First-principles data

With ωB97M-V without VV10//ωB97X-D3(BJ), we obtain for gaseous GeMe3(Me-amd) (name: (N,N'-dimethylacetamidinato)trimethylgermane) a dipole moment of 1.82 D.
With a collision-limit estimate on ωB97M(2)//PBE0-D3(BJ), we obtain for the gas-phase reaction SeMeF → SeMe + F (remark: not checked against measurements) a log10 of an upper bound on the high-pressure rate constant in s⁻¹ (200 °C) of -21.0, a log10 of an upper bound on the high-pressure rate constant in s⁻¹ (300 °C) of -14.5 and a log10 of an upper bound on the high-pressure rate constant in s⁻¹ (400 °C) of -9.9.